Calculated properties

B6O [Cmcm] by HSE06 -> optical dielectric constant 5.40, index of refraction (n) 2.32, birefringence magnitude 0.109, electronic zero-frequency reflectivity R(0) 0.159, high-frequency polarizability α_∞ 7.26 Å³ per formula unit
SbO2F [C2/c], at 300 K by r²SCAN -> Λ_median of heat-carrying phonons 52 nm, median group speed of heat-conducting phonon modes 4.2 km/s, median relaxation time τ of the heat carriers 12 ps